Computed values

Formula  Space group  System  Method  Result
Si$_3$Ge$_2$Sn  P3m1  +0.75% uniaxial strain along [1-100]  PET-MAD-S 1.6 (machine-learned potential)  energy relative to the unstrained cell 0.367 meV/atom; uniaxial stress, positive in tension 0.731 GPa
Pt$_3$IrGeSi$_3$  Pm  -  GGA-PBE  calculated band gap 0.0 eV
Sn$_3$Ge$_2$C  Imm2  -  PET-OMat-S (machine-learned potential)  energy of formation 0.4 eV/atom
ZrTiSnTe6  -  sheet  LDA  work function 5.3 eV
Na3CoB3O7  P-1  -  PBE+U  net moment 0.2 μB/atom
TaWS2Se2  P3m1  +1% biaxial strain in the (0001) plane, other dimensions held  r2SCAN+D3(BJ)  density of states within about 0.4 eV of the Fermi level 0.321 states/eV per atom; energy relative to the unstrained cell 3.034 meV/atom; mean in-plane stress, positive in tension 2.530 GPa
Pb$_2$Cs$_2$Br$_3$I$_3$  Pmmm  -  r²SCAN  mean electron mass 0.19 m_e
intermetallic MnFe$_3$  R$\bar{3}$m  -  GGA-PBEsol  density of states within about 0.2 eV of the Fermi level 1.160 states/eV per atom; mean Fermi velocity 2.729 10⁵ m/s; spin polarisation near the Fermi level 49.64 %; largest spin moment on one atom 2.039 μB
Sn$_3$TeSe$_5$  P3m1  -  r2SCAN+rVV10  density of states within about 0.2 eV of the Fermi level 0.146 states/eV per atom
Mg4Hg3O7  R-3m  -  GGA-PBE  energy of formation -1.5 eV/atom
zirconium(IV) sulfide  P4$_2$/nmc  -  GGA-PBEsol  calculated smallest direct gap 0.788 eV
SnSi4C5  R3m  -  GFN1-xTB (tight binding)  mean electron mass 0.66 m_e
intermetallic MnFe$_2$CoPd$_8$  Pmm2  -  MACE-MPA-0 (machine-learned potential)  bulk modulus 163 GPa
GaIn$_3$Se$_3$S  P3m1  -1.5% biaxial strain in the (0001) plane  LDA  mean electron mass 0.09 m_e
gold magnesium germanide (Au$_4$MgGe)  P$\bar{6}$m2  -  SevenNet-l3i5 (machine-learned potential)  bulk modulus 99 GPa
Cd$_3$MgSe$_2$Te$_2$  P3m1  -  GLLB-SC  hole mass (harmonic mean over directions) 0.369 m_e